Crystal & Space group & System & Functional & Remark & Result \\
\hline
BiPFe$_{2}$O$_{6}$ & R3m, No. 160 & ISPIN = 1 & PBE+U & doubtful: it includes the strain energy of another functional's geometry & energy relative to the ferromagnetically initialized state 2438 meV per Fe atom \\
Nb$_{4}$Ta$_{3}$ZrN$_{8}$ & P3m1, No. 156 & +1.5% equibiaxial strain in (0001) & PBE & - & density of states N(E) averaged over approximately E$_{F}$ ± 0.4 eV 0.256 states/eV per atom; total energy per atom referenced to zero strain 10.12 meV/atom; average in-plane normal stress (+ tensile, − compressive) 9.946 GPa \\
WCeSr$_{2}$S$_{6}$ & P4/mmm, No. 123 & - & PBEsol & - & density 4.709 g/cm3; average nearest-neighbor distance 2.633 Å; cell length a 4.958 Å; unit-cell parameter c 9.919 Å; mean distance d$_{avg}$ of the 12 nearest atoms from the Sr site 3.507 Å \\
CoVO4 & Cmmm & +2% biaxial strain in the (100) plane & PBE & - & density of states N(E) averaged over approximately E$_{F}$ ± 0.2 eV 0.556 states/eV per atom; average in-plane normal stress (+ tensile, − compressive) 10.06 GPa \\
NbHfCN & P3m1, No. 156 & - & r2SCAN & - & average volume per atom 11.4 A^3/atom \\
AlCu$_{3}$Ni$_{2}$ & Pm, No. 6 & - & PET-OMat-S (machine-learned potential) & - & average volume per atom 11.9 A^3/atom \\
RbCoVO4 & Pna21 & - & PBE+U & - & cell length a 9.042 Å; length of lattice vector b 9.771 Å; unit-cell parameter c 5.729 Å \\
HfZrTi2S8 & P3m1 & +4.5% biaxial strain in the (0001) plane & HSEsol & - & calculated electronic band gap 0.76 eV \\